compound	case	theory	remark	Ru 3d5/2 core-level binding energy relative to E_F (calibrated against one experimental peak) [eV]	E_B(Ru 3d5/2) − E_B(substrate Ru 3d5/2) [eV]
clean Ru(0001)	surface Ru atom (bonded to 9 Ru, and to C and Ru of the adsorbate; level with the adsorbate-free surface's top heavy atom) beside intact adsorbed (benzene)(1,3-cyclohexadiene)ruthenium, θ = 0.99 nm⁻²	PBEsol ΔSCF on r²SCAN+rVV10 geometries	its lab check passed, but had no case like this; partly dissociated, with a bond stretched by over 18%; at best metastable, as a reacted form is lower	279.76	-0.24